Computed values

gas-phase ligand-exchange intermediate (reactants CoCl₂ + AlH₃, products CoHCl + AlH₂Cl), quartet, with both the old and the new bonds / r²SCAN-D4//ωB97X-D3(BJ) (remark: not checked against measurements) / enthalpy at 298 K relative to the separated reactants -153.0 kJ/mol